Computed values

Within HSE06, a nearest-neighbor Va(Ga)–Mg(Ga) pair in β-Ga2O3 (space group C2/m) (occupying the Ga(4 O, mean 1.84 Å) and Ga(6 O, mean 2.00 Å) sites, net magnetization 1 μB in charge state +1 and 2 μB in charge state 0, metastable configuration in charge states +1 and 0) (remark: the same atoms are lower as another defect; may be a broken-symmetry spin state; one charge is never the lowest (negative U); the pair isn't bound at some charges) is found to have a (+1/0) thermodynamic transition level above the valence band edge of 1.10 eV and a (+1/0) thermodynamic transition level below the conduction band edge of 3.11 eV.

A nearest-neighbor Si(Zr)–Nb(Zr) pair in monoclinic ZrO2 (space group P21/c) (charge-state-specific ground-state geometry) was studied in HSE06 (remark: its two charges lie on unlike sites or axes; not checked against measurements), where its (0/-1) thermodynamic transition level above the valence band edge equals 4.48 eV, its pressure coefficient of ε(0/-1) − E_V equals 17 meV/GPa and its d[E_C − ε(0/-1)]/dP equals -21 meV/GPa.

Se on N's site in Si2CN4 (space group Aea2) (on the 8b site with 1 C neighbours at a mean 1.21 Å) was studied in DD-RSH-CAM (remark: this method missed its lab check), where its (+1/0) thermodynamic transition level above the valence band edge equals 3.51 eV, its (+1/0) thermodynamic transition level below the conduction band edge equals 3.95 eV, its (0/-1) thermodynamic transition level above the valence band edge equals 4.57 eV and its (0/-1) thermodynamic transition level below the conduction band edge equals 2.89 eV.

Within r²SCAN, an extra Ge atom in porous OSG (SiCOH) with CH3:Si = 2:3 (energetically preferred site of each cell, arithmetic mean over cells) (remark: not checked against measurements; the glass is a bond-switching model) is found to have a (+2/+1) thermodynamic transition level above the valence band edge of 1.57 eV and a (+1/0) thermodynamic transition level above the valence band edge of 1.66 eV.

Within HSE06, a nearest-neighbor Va(Mg)–Al(Mg) pair in MgO (charge-state-specific ground-state geometry) (remark: not checked against measurements) is found to have a (+1/0) thermodynamic transition level above the valence band edge of 0.44 eV, a pressure coefficient of ε(+1/0) − E_V of -4 meV/GPa and a d[E_C − ε(+1/0)]/dP of 69 meV/GPa.

an interstitial W atom in a-SiOₓ (x = 1.5) (energetically preferred site of each cell, arithmetic mean over cells) was studied in DD-PBE0 on r2SCAN geometries (remark: not checked against measurements; the glass is a bond-switching model), where its (+2/+1) thermodynamic transition level above the valence band edge equals 1.41 eV and its (+1/0) thermodynamic transition level above the valence band edge equals 2.02 eV.

A nearest-neighbor H(i)–Ta(Hf) pair in ferroelectric orthorhombic HfO2 (charge-state-specific ground-state geometry) was studied in r²SCAN (remark: not checked against measurements), where its (0/-1) thermodynamic transition level above the valence band edge equals 4.07 eV, its pressure coefficient of ε(0/-1) − E_V equals 22 meV/GPa and its d[E_C − ε(0/-1)]/dP equals -10 meV/GPa.

The point defect Re(Zr) in zircon (ZrSiO4) was studied in G0W0 from r2SCAN + r2SCAN relaxation energies (remark: spin-orbit coupling matters here, and is left out; less sure for a partly filled d or f shell; the host's gap may be too narrow; not converged with the cell's size; not checked against measurements), where its (+3/+2) thermodynamic transition level above the valence band edge equals 1.14 eV.

Within HSE06, a nearest-neighbor Va(B)–Si(As) pair in cubic BAs (charge-state-specific ground-state geometry) (remark: not checked against measurements) is found to have a (0/-1) thermodynamic transition level above the valence band edge of 0.65 eV, a pressure coefficient of ε(0/-1) − E_V of -10 meV/GPa and a d[E_C − ε(0/-1)]/dP of 3 meV/GPa.

Within r²SCAN, the point defect Rh(Hf) in ordered Hf0.5Zr0.5O2 (space group Pc) (μ_tot(q = -2) = 1 μB, μ_tot(q = -3) = 0 μB, q = -3 in a metastable atomic configuration) (remark: this method missed its lab check) is found to have a (-2/-3) thermodynamic transition level above the valence band edge of 3.71 eV and a (-2/-3) thermodynamic transition level below the conduction band edge of 0.76 eV.

Zn on Al's site next to interstitial H in alpha-Al2O3 (space group R-3c) (net spin 0 μB at charge 0 and 1 μB at charge -1, in a metastable form at charge 0) was studied in HSE06 (remark: one charge is never the lowest (negative U)), where its (0/-1) thermodynamic transition level above the valence band edge equals 6.37 eV and its (0/-1) thermodynamic transition level below the conduction band edge equals 1.74 eV.

Zn on Ga's site next to a vacancy of Ga in InGaZnO4 (space group P2/m) (with its cations ordered, net spin 2 μB at charge 0 and 1 μB at charge -1) was studied in r²SCAN (remark: this method missed its lab check), where its (0/-1) thermodynamic transition level above the valence band edge equals 0.75 eV and its (0/-1) thermodynamic transition level below the conduction band edge equals 1.04 eV.